DFT results

Compound  Space group  Theory  Remark  Mixing enthalpy with respect to R3̄m KRhSe₂ and R3̄m KRhTe₂ [meV atom⁻¹]
KRhTeSe  R3m, No. 160  r2SCAN+SOC  doubtful: it includes the strain energy of another functional's geometry  5.140